formula, symmetry, method, remark, energy of formation [eV/atom]
BaAuGa, P213, HSE, doubtful: it includes the strain energy of another functional's geometry, -0.67
Sc₂Pd₃PtZn₃, Cm, r²SCAN, -, -0.79
Sr₃Ti₂O₆, I4/mmm, HSE, -, -2.96
Ni₃CuAl₂, Cmmm, DFT-LDA, doubtful: it includes the strain energy of another functional's geometry, -0.47